First-principles data

We ran DFT-PBE on bismuth on the germanium site in phenacite-type Ge3N4 (1-in-12 replacement) (remark: doubtful: it includes the strain energy of another functional's geometry) and found that its energy of substitution is 4.21 eV. We ran DFT-r2SCAN on a (100)-oriented surface of VIr3 (space group #139) (slab thickness = 7.6 Å) and found that its DOS within ~0.2 eV of E_F is 0.889 states/eV per atom. As measured, ZrO2 (P42/nmc) has a band gap of 5.8 eV (tetragonal). When ZrO2 (space group P42/nmc) is calculated with GW (G0W0 from PBEsol), the calculated energy gap is 5.66 eV. When a nanosheet of PtS2 (space group #164) (thickness 1 layer) is calculated with PBE+D3(BJ), the electron affinity χ is 4.52 eV.